Computed values

According to r2SCAN+rVV10//rev-vdW-DF2, the reaction Rh(cod)Cp(g) + 5/18 (CH3)3CNH2(g) → Rh(s) + cod(g) + 35/18 CH3CCH(g) + 5/18 HCN(g) (cod: 1,5-cyclooctadiene) (remark: this method missed its lab check, putting depositions too far uphill) has an electronic reaction energy of 4.10 eV, a reaction free energy with each gas at 1 bar (200 °C) of 2.07 eV, a reaction free energy with each gas at 1 bar (300 °C) of 1.68 eV and a reaction free energy with each gas at 1 bar (400 °C) of 1.30 eV.
According to DD-RSH-CAM, interstitial Fe in Si2CN4 [Aea2] (remark: a lower state may be missing; this method missed its lab check on levels) has a zero phonon line (hole capture at charge +1) of 3.78 eV, a relaxation energy (hole capture at charge +1) of 2.36 eV, a mean phonon energy (hole capture at charge +1) of 89 meV, a lower bound on the Huang Rhys factor (hole capture at charge +1) of 26.5, a classical barrier to nonradiative capture (hole capture at charge +1) of 0.21 eV and an emission peak if radiative (hole capture at charge +1) of 1.42 eV.
At the r²SCAN level, dissolved Zn in ZrSi2 [Cmcm] (rich limits set by the pure elements or spontaneous vacancies, ignoring other compounds) (remark: not checked against measurements) shows an equilibrium activation energy of diffusion as an interstitial, from its most stable site (Zr-rich) of 4.33 eV and an equilibrium activation energy of diffusion as an interstitial, from its most stable site (Si-rich) of 3.54 eV.
According to rev-vdW-DF2, the reaction Si3H8* → SiH3SiH2SiH2* + H* on Si-terminated tetragonal MoSi2(112) precovered with 1.8 C6H6 per nm² (1.65 nm² cell) (remark: this method missed its lab check on clean surfaces' barriers; the clean surface's cell may differ in width) has an energy of the transition state less that on the clean surface, both relative to the gas of 0.30 eV.
At the PBEsol level, the band of the symmetric Ge-Si stretch of SiH2 bonded to two Ge (one mode per cell) at the reacting site before the step SiH2* → SiH* + H* (bridging neighbouring atoms of two dimers in one row (Ge and Ge)) on otherwise unpassivated Si(001)-2×1 surface (2.4 nm² cell) (remark: not checked against measurements; less sure, as it couples to atoms that were held) shows an infrared intensity (per cell, field normal to the surface) of 0.2 km/mol.
At the rev-vdW-DF2 level, SiCl2F2 adsorbed on Si-terminated HfSi(210) (axes b < c < a) shows a shortest bond from adsorbate Cl to surface Hf of 2.83 Å, a F-Si bond length within the adsorbate of 1.58 Å and a longest Si-Cl bond length within the adsorbate of 2.06 Å.
According to B3LYP-D4/C-PCM, the second intermediate in the aqueous cleavage of the Si-N bond of Si(SiH3)3-NHSiH3 (a cluster model of silicon-rich nitride) by F⁻ (3 further explicit waters, etchant at 1 mol/L, associative path; at this point: adduct) has a Si-N distance (bond to the leaving group) of 2.168 Å, a Si-F distance (new bond) of 1.783 Å and an angle between the new bond and the bond to the leaving group of 178 degrees.
According to ωB97X-D3(BJ), gaseous Pd(NH2)(acac)⁻ (doublet, anion of: (acetylacetonato)(amido)palladium) has a zero-point energy of 3.691 eV.
According to HSE06 on r2SCAN geometries, an O atom (bonded to 3 In and 1 Zn; to 2 In and 1 Zn without the defect; 3.60 Å from the defect) at an O vacancy holding two H (charge +2; as one H on metal and a hydroxyl; the missing O was bonded to 4 In; nearest metals In at 2.1 Å, In at 2.3 Å, In at 2.5 Å, In at 2.6 Å and Ga at 3.3 Å) in a-InGaZnO (In:Ga:Zn = 4:1:1) (remark: such values missed their lab check; a learned potential made the glass) has a quadrupole coupling C_Q of ¹⁷O of 3.80 MHz.
According to DD-r2SCAN, a pair made of Al incorporated on the Si sublattice and F in an interstitial position in low quartz (O2Si) (in its lowest form at each charge) (remark: the pair may not be bound; not checked against measurements) has a transition level above valence band (-1/-2) of 5.28 eV, a pressure coefficient of the transition level's height above the valence band (-1/-2) of 21 meV/GPa and a pressure coefficient of the transition level's depth below the conduction band (-1/-2) of 108 meV/GPa.
According to HSE06, a pair made of Ag incorporated on the Zn sublattice and Na incorporated on the Zn sublattice in zinc-blende SZn [F-43m] (in its lowest form at each charge) (remark: not checked against measurements) has a transition level above valence band (0/-1) of 0.85 eV, a pressure coefficient of the transition level's height above the valence band (0/-1) of -22 meV/GPa and a pressure coefficient of the transition level's depth below the conduction band (0/-1) of 86 meV/GPa.
At the RPBE on rescaled r2SCAN geometries level, the bound vacancy–bromine pair in Cu [Fm-3m] (Br next to 12 Cu, including the vacancy's formation, Br taken from Br2 gas) (remark: not checked against measurements) shows a solution energy (without zero-point energy) of 2.21 eV and a solution energy (with zero-point energy from r2SCAN) of 2.22 eV.
According to RPBE//r2SCAN+rVV10, the reaction HF(g) → F(surface) + 1/2 H2(g) on Ru(10-10) slab, initially bare, with F surface coverage of 8.7 atoms per square nanometre (0.92 nm² cell) (remark: r2SCAN+rVV10 missed its lab check; its electronic state is in doubt; r2SCAN+rVV10's magnetism here may be an artefact) has a mean reaction energy (from zero up to this coverage) of -0.11 eV.
At the r2SCAN ΔSCF on r2SCAN+rVV10 geometries level, a C atom (in C2H5; bonded to 2 H and C, and to Hf of the surface) of the adsorbed product of the step GaEt3 → GaEt2* + Et* on bare monoclinic HfO2(-111) (coverage 0.76 per nm²) (remark: its lab check passed, but had no case like this; the product may have lower forms) shows a core-level C 1s binding energy (from the vacuum level of the adsorbate-free surface, calibrated to one measured line) of 287.51 eV.
According to PBEsol on r2SCAN geometries, In dissolved in CTa [Fm-3m] (rich limits set by the pure elements or spontaneous vacancies, ignoring other compounds) (remark: the same calculation in r2SCAN missed its lab check) has an equilibrium activation energy of diffusion by C vacancies, from its most stable site (Ta-rich) of 6.32 eV and an equilibrium activation energy of diffusion by C vacancies, from its most stable site (C-rich) of 7.61 eV.
At the LAK on r2SCAN+rVV10 geometries level, 2H-MoS2 (space group P63/mmc) with As replacing 1.56% of the S atoms (5.8×10²⁰ cm⁻³) (bulk layered crystal, periodic array of neutral dopants, at the undoped r2SCAN+rVV10 lattice, no spin-orbit coupling) (remark: not checked against measurements) shows a Fermi level below the valence band edge (undoped host with as many holes in rigid bands) of 0.324 eV and a density of states at the Fermi level (undoped host with as many holes in rigid bands) of 2.9e+21 per eV per cm³.